Computed values

Formula  Symmetry  System  Method  Remark  Result
Si2GeSn  R3m  C substituting for Ge, 1 in 7  GGA-PBEsol  doubtful: it includes the strain energy of another functional's geometry  substitution energy E_sub 1.1 eV
gallium aluminum phosphide (Ga2AlP3)  P3m1, no. 156  -  PET-OMAD-S (machine-learned potential)  -  formation enthalpy -0.5 eV/atom